With PBE+D3(BJ), we obtain for a two-dimensional crystal of Bi3 Sb1 Te6 (Pm, no. 6) (1L) a heat of formation of -0.11 eV/atom.
Calculations on ilmenite-type zinc metagermanate (R-3, no. 148) with r2SCAN+D3(BJ) yield a heat of formation of -1.79 eV/atom.
With r2SCAN, we obtain for Y3ScIn2N6 (Pmmm) (remark: doubtful: it includes the strain energy of another functional's geometry) a heat of formation of -1.31 eV/atom.
With SevenNet-l3i5 (machine-learned potential), we obtain for Ni1 P2 Zr1 (P4/nmm, no. 129) a heat of formation of -0.97 eV/atom.
Calculations on wurtz-stannite Li2CdGeO4 with MACE-MPA-0 (machine-learned potential) yield a heat of formation of -1.91 eV/atom.
Calculations on As3 In8 Mg4 Sb1 (Cm, no. 8) with WC yield a heat of formation of -0.13 eV/atom.
With PBE, we obtain for Co1 Cu1 Si2 (Pmn21, no. 31) a heat of formation of -0.21 eV/atom.
With LDA, we obtain for C2 Si1 Ti1 (P63mc, no. 186) (remark: doubtful: it includes the strain energy of another functional's geometry) a heat of formation of -0.08 eV/atom.